Computed values

formula & space group & system & theory & molecular adsorption energy of CH4 with the functional used [eV] \\
\hline
Ba4 Ir1 O7 & P-1, No. 2 & (001) slab & r2SCAN & -0.20 \\